{"compound": "post-reactive complex for MoH2(O)Cl2 + AlH3 → MoH3(O)Cl + AlH2Cl (ligand exchange, gas phase)", "system": "calculated as a singlet", "method": "ωB97X-V", "r_Mo–Al (extra reactant–reactant bond) [angstrom]": 3.00, "Mo–Al Mayer BO (additional inter-reactant bond)": 0.25, "r_Mo–H (extra reactant–reactant bond) [angstrom]": 1.83, "Mo–H Mayer BO (additional inter-reactant bond)": 0.54, "r_Cl–Al (extra reactant–reactant bond) [angstrom]": 2.23, "Cl–Al Mayer BO (additional inter-reactant bond)": 0.73}